Co1 Ge1 Ni1 Si1 (space group P2₁, monoclinic) | SevenNet-l3i5 (machine-learned potential) | mean atomic volume 12.0 Å³ per atom
lead calcium tantalum oxide Pb₂CaTa₃O₉ (space group P4/mmm, tetragonal), (001) biaxial strain, ε = +0.5% | GGA-PBEsol | density of states within about 0.4 eV of the Fermi energy 0.353 states/eV per atom | total energy per atom referenced to zero strain 0.764 meV atom⁻¹ | avg. in-plane stress (+ = tension) 2.158 GPa
Bi3AsSe6, sheet, +1.2% uniaxial strain along a shortest lattice vector | GGA-PBE | cell length a 4.131 Å | length of lattice vector b 7.109 Å | mean nearest-neighbour distance 2.791 Å | thickness between the outermost atoms 6.972 Å | minimum distance from As to its nearest neighbors 2.492 Å | longest As bond length in the first coordination shell 3.175 Å
half-Heusler YbPdBi | SevenNet-l3i5 (machine-learned potential) | mean atomic volume 25.9 Å³ per atom
HfZrO4 (space group P-4m2), +0.5% biaxial strain in the (001) plane | SevenNet-0 (machine-learned potential) | total energy per atom referenced to zero strain 0.939 meV atom⁻¹ | avg. in-plane stress (+ = tension) 2.608 GPa
auricupride (AuCu₃) | LDA | enthalpy of formation -0.05 eV/atom [experiment: formation enthalpy = -26.8 kJ/mol, or -0.0694 eV/atom (L12)]
SrCa2F6 (space group I4/mmm) | GGA-PBE | G_Hill 34.28 GPa | Hill Young's modulus EH 88.86 GPa | second-order elastic constant C11 115.0 GPa | second-order elastic constant C12 61.09 GPa | second-order elastic constant C13 39.76 GPa
GaAl3O6 (space group R-3), -1% biaxial strain in the (0001) plane | GGA-PBEsol | mean atomic volume 9.3 Å³ per atom
SiO2 (space group C2/c) | GGA-PBE | effective mass of electrons 0.55 m_e [experiment: SiO2 (amorphous): electron mass = 0.5 m_e (film, tunnelling effective mass, thermally grown thin oxide, Fowler-Nordheim tunnelling)]
Ge1 Si3 Ti4 (space group R3, rhombohedral) | LDA | calculated bandgap energy 0.00 eV
potassium tantalum niobium oxide K₂TaNbO₆ (space group Amm2, orthorhombic) | GGA-PBEsol | cell length a 7.960 Å | length of lattice vector b 5.656 Å | unit cell dimension c 5.663 Å | volumetric mass density 5.835 g/cm³ | mean nearest-neighbour distance 2.110 Å
gallium chloride Ga₄Cl₇ (space group R3̄m, rhombohedral) | HSE06@PBE | calculated bandgap energy 3.96 eV